First-principles data

| compound | system | functional | remark | result |
|---|---|---|---|---|
| α-cristobalite SiO2(101) with single silanols (one OH per surface Si) at 4.9 per nm² | reaction O-Zr(NEtMe)3* + H2O → O-Zr(NEtMe)2(OH)* + HNEtMe (co-reactant's ligand exchange; following O-H* + Zr(NEtMe)4 → O-Zr(NEtMe)3* + HNEtMe; the grafted Zr is bonded to one O and one OH of the surface), 1.63 nm² supercell | rev-vdW-DF2//r²SCAN+rVV10 | not checked against measurements | precursor-state adsorption energy before reaction (negative = bound) -0.72 eV; reaction energy ΔE, separated reactants → separated products -0.61 eV |
| amorphous InGaZnO4 quenched at 270 K/ps | O atom (bonded to 4 Zn; 3.70 Å from the defect) at an O vacancy holding two H (charge +2; as one H on metal and a hydroxyl; the missing O was bonded to 1 In, 1 Ga and 2 Zn; nearest metals Ga at 1.8 Å, Zn at 2.1 Å, In at 2.3 Å, Zn at 2.5 Å and Zn at 3.3 Å) | r²SCAN | such values missed their lab check; a learned potential made the glass | ¹⁷O QCC (C_Q) 2.31 MHz; asymmetry ηQ of the quadrupole coupling tensor 0.68 |
| bare Mo(110) vs. AlN(0001) with θ(NH2) = 0.75 and θ(NH3) = 0.25 per top Al atom | initial uptake of Mo(CO)6 with no inhibitor, partial pressure of the precursor: 10 Pa | transition-state theory on r²SCAN+rVV10 (no better than guessing on published processes) | this method missed its lab check on sticking probabilities; first steps on ideal surfaces, not a film's selectivity; this approach missed its lab check on selectivity; uptake on Mo(110) may be too high | log10 of the relative uptake rate on Mo(110) versus AlN at 150 °C 15.9; log10 of the relative uptake rate on Mo(110) versus AlN at 250 °C 13.6; log10 of the relative uptake rate on Mo(110) versus AlN at 350 °C 11.9 |
| clean Mo(110) | tricarbonyl(cycloheptatriene)molybdenum adsorbed on a full inhibitor layer of butylphosphonic acid (bound by BuPO3H2 → PC4H10O3* + ½ H2; 5.9 per nm²), surface cell area 1.54 nm² | r²SCAN+rVV10 | not checked against measurements | molecular adsorption energy (negative if bound) -0.49 eV |
| orthorhombic Pca2₁ ZrO2 | coherent (nucleation-free) switching through Pbcm, oxygen shifting across the cation planes, (001) film, -3% biaxial strain | RPA@r²SCAN on r²SCAN+rVV10 geometries | not checked against measurements | ferroelectric switching barrier 137.0 meV per formula unit |
| amorphous In-Ga-Zn oxide (In:Ga:Zn = 1:1:4) | O atom (bonded to 4 Zn; 3.21 Å from the defect) at interstitial H (charge -1; as a hydroxyl; nearest metals Ga at 2.4 Å, Zn at 2.5 Å, Zn at 2.6 Å, Ga at 2.8 Å and Ga at 3.0 Å) | r²SCAN | such values missed their lab check; a learned potential made the glass; it may ionize in a larger cell; metals trap two of the electrons, and in HSE06 such forms are almost never as stable as charge +1; the sign means little, as η is near 1 | ¹⁷O QCC (C_Q) 2.54 MHz; asymmetry ηQ of the quadrupole coupling tensor 0.98 |
| the gas-phase dissociative electron attachment e⁻ + SnH(NH2)3 → Sn(NH2)3⁻ + H | - | PBE0-D3(BJ)//ωB97X-D3(BJ) | not checked against measurements | thermochemical threshold Eth(0 K) 0.94 eV |
| Ce:Hf0.5Zr0.5O2 in the non-polar Pbcn phase, 6.25% Ce on cation sites | zero pressure, one Hf15Zr15Ce2O64 SQS | r²SCAN+rVV10 | - | cell volume per cation 36.89 Å^3 |